V4Ru5Pd in P4/mmm was studied in r2SCAN meta-GGA, where its Curie temperature (Tc) equals 109 K.
W2MoSe4S2 in P3m1 was studied in r2SCAN + SOC (remark: The undoped crystal's own electrons and holes change the coefficient by 10 μV/K or more up to 10¹⁸ per cm³ at 600 K and up to 10¹⁹ at 900 K, and the second set's often at heavier doping and lower temperature too. Those values, of which some even have their sign reversed, hang on the gap, and on giving electrons and holes the same relaxation time. r2SCAN usually makes a gap too narrow. HSE06 gives these bands a gap of 0.84 eV), where its σcc/τ at zero doping and T = 300 K equals 5.4e-08 ×10¹⁸ per Ω m s and its σcc/τ at zero doping and T = 600 K equals 0.00014 ×10¹⁸ per Ω m s.
AuInGa2 in R3m was studied in r2SCAN meta-GGA, where its electric field gradient Vzz at Au equals 12.9 ×10²¹ V/m², its EFG asymmetry (Au) equals 0.00, its magnitude of the Au quadrupole coupling constant equals 171 MHz and its highest NQR transition frequency for Au equals 85.4 MHz.
KLiRu2O8 in C2/m was studied in r2SCAN meta-GGA, where its spin-wave stiffness equals 154 meV Å² and its A_exch equals 0.66 pJ/m.
Within HSE06 hybrid DFT, a copper-on-lanthanum antisite defect in La3CuGeS7 in P63 (remark: further charges may be stable) is found to have an acceptor ionization energy (0/1-) of 0.60 eV and a transition level ε(0/1-) measured down from the CBM of 2.10 eV.
Within r2SCAN + SOC, BaYAgS3 in Cmcm is found to have an undoped Seebeck coefficient at 900 K of -338 μV K⁻¹.
Within r2SCAN with HSE06 band edges, aluminum on the zinc site in zinc orthostannate (Zn2SnO4) in Cmmm (at the defect's most favorable μ limit) (remark: further charges may be stable) is found to have a formation energy (EF = Eg/2) of -0.77 eV.
Manganese on the copper site in La2Cu2O2TeS in P4mm (at the defect's most favorable μ limit) was studied in r2SCAN with HSE06 band edges, where its formation energy (EF = Eg/2) equals 1.15 eV.
Within r2SCAN meta-GGA, the 193Ir Mössbauer spectrum of La6Ru2IrAu in R3 is found to have an Ir Mössbauer ΔEQ of -1.37 mm/s, an electric field gradient Vzz at Ir of -8.89 ×10²¹ V/m² and an EFG asymmetry (Ir) of 0.00.
Au(O2)F in C2221 was studied in r2SCAN+rVV10, where its electric field gradient Vzz at Au equals 7.34 ×10²¹ V/m², its EFG asymmetry (Au) equals 0.87, its magnitude of the Au quadrupole coupling constant equals 97.1 MHz and its highest NQR transition frequency for Au equals 54.3 MHz.
Within r2SCAN meta-GGA, CrCo in Pm-3m is found to have a chromium 3d density of states at the Fermi energy per eV per chromium atom of 0.79 and a cobalt 3d density of states at the Fermi energy per eV per cobalt atom of 0.25.
Within r2SCAN with HSE06 band edges, nitrogen on the oxygen site in NaY(PO4)F in C2/m (Wyckoff 8j, (x, y, z) = (0.19, 0.32, 0.65), defect E_f minimized over growth conditions) is found to have an E_form at the VBM (q = +2) of -0.27 eV.
Within r2SCAN with HSE06 band edges, Cl on O's site in Zn4O(AsO4)2 in P21/c (site 4e at 0.49 0.17 0.01) is found to have a transition level ε(1+/1-) measured down from the CBM of 0.22 eV.
Mn on Mg's site in MgHg3S4 in P-43m (in the growth that favours it most) was studied in r2SCAN+rVV10 with HSE06 band edges, where its formation energy (EF = Eg/2) equals -0.07 eV.
Sn on Zn's site in ZnInGaO4 in R3m (in the growth that favours it most) was studied in r2SCAN with HSE06 band edges (remark: further charges may be stable), where its E_form at the VBM (q = 0) equals 1.08 eV.
Within r2SCAN + SOC, ScNiRhPt in Pmmm is found to have a μ_orb of Rh (spins ∥ b) of 0.028 μB.